## NdBiO4 (P2/c)
HSE06 hybrid DFT results
remark: 4f levels left out
calculated energy band gap: 2.17 eV

## RbBeUS4 (P21/m)
HSE06 hybrid DFT results
calculated energy band gap: 1.01 eV

## NbV5(PO4)6 (P1)
r2SCAN+U results
calculated energy band gap: 1.01 eV

## C14H10FNO2 (P21)
HSE06 hybrid DFT results
calculated energy band gap: 3.48 eV

## In2MgTe2Se2 (C2)
GW (G0W0 from r2SCAN) results
calculated energy band gap: 2.31 eV

## Rb8Ni3O8 (C2/m)
HSE06 hybrid DFT results
calculated energy band gap: 2.70 eV

## CuPtLaCa (Amm2)
r2SCAN meta-GGA results
calculated energy band gap: 0.00 eV

## ZrPa2Na3Se6 (C2/m)
HSE06 hybrid DFT results
calculated energy band gap: 0.00 eV